Cu1 Ni1 P2 (#164) by r²SCAN → formation energy -0.20 eV per atom
ordered Mg$_{0.4}$Zn$_{0.6}$Se$_{0.6}$Te$_{0.4}$ (#160) by MACE-MPA-0+D3(BJ) (machine-learned potential) → formation energy -0.72 eV per atom
ordered HfTa$_{0.5}$Nb$_{0.5}$C$_{2}$ (#65) by WC (remark: doubtful: it includes the strain energy of another functional's geometry) → formation energy -0.85 eV per atom
LaPtAsO6 (P312) by OFR2 → formation energy -1.81 eV per atom
Be4 O1 Se3 (#215) by r²SCAN+D4 → formation energy -1.19 eV per atom
Na2Li2SrP2 (R-3m) by r²SCAN → formation energy -0.83 eV per atom
Ca1 In4 Sb2 (#12) by BLYP (remark: doubtful: it includes the strain energy of another functional's geometry) → formation energy -0.10 eV per atom
HfWIn4 (F-43m) by HSE06 → formation energy 0.72 eV per atom